DFT results

SrRh2SnP in P4/nmm by DFT (r2SCAN) -> free-carrier plasma frequency 3.66 eV, r.m.s. Fermi speed 3.94 ×10⁵ m/s, bulk resistivity × electron mean free path 15.5 ×10⁻¹⁶ Ω m², lowest plasma frequency ω_p 2.96 eV, ħω_p (max) 3.96 eV, resistivity scaling figure of merit ρλ for the best axis 12.7 ×10⁻¹⁶ Ω m²
Ga3Ca2Ge in No. 8 by DFT (r2SCAN) -> free-carrier plasma frequency 3.59 eV, r.m.s. Fermi speed 5.53 ×10⁵ m/s, bulk resistivity × electron mean free path 22.5 ×10⁻¹⁶ Ω m², lowest plasma frequency ω_p 3.02 eV, ħω_p (max) 4.06 eV, resistivity scaling figure of merit ρλ for the best axis 18.9 ×10⁻¹⁶ Ω m²